According to rev-vdW-DF2//r2SCAN+rVV10, EtSH adsorbed on Si(100)-(2×1), with one Cl on each dimer atom (molecularly adsorbed at 0.85 per nm²) (remark: not checked against measurements) has a binding energy to the surface (negative if bound) of -0.24 eV. At the HSE06-D3(BJ)//r2SCAN+rVV10 level, H2O adsorbed on a full inhibitor layer of butylamine (bound by BuNH2 + OH* → C4H10N* + H2O; 4.2 per nm²) on non-crystalline HfO2 with 6.7 surface OH groups per square nanometer (slab cell with a surface area of 1.19 nm²) (remark: r2SCAN+rVV10 missed its lab check on layers' densities and losses; one patch of a glass that a learned potential made) shows a molecular adsorption energy (negative if bound) of -0.79 eV. At the ωB97X-D3(BJ) level, gaseous HfMeF3⁻ (doublet, anion of: trifluoro(methyl)hafnium) shows a zero-point vibrational energy of 1.058 eV, a min. harmonic vib. freq. of 95 cm-1 and a highest harmonic vibrational frequency of 3111 cm-1. At the DFT (LDA) level, wurtzite Ga0.75Sc0.25N with In on 8.33% of the cation sites (stress-free, one quasi-random Ga32Sc12In4N48 cell, uniform polarization reversal through the layered hexagonal structure) (remark: the same calculation in r2SCAN+rVV10 missed its lab check; real films switch at far lower fields) shows an intrinsic switching field from the maximum slope of the energy path, forward of 23.3 MV/cm and an intrinsic E_c from the steepest slope of the path (backward) of 23.3 MV/cm.